First-principles data

crystal & case & functional & DOS near E$_{F}$ (about ±0.2 eV) [states/eV per atom] & spin polarization near the Fermi level [%] & maximum local spin moment [μB] \\
\hline
RuAl$_{8}$ & (100)-oriented film, ~13 Å thick ({110} of the parent cubic lattice), outermost Al replaced by Co & HSE06 & 0.359 & 3.25 & 2.037 \\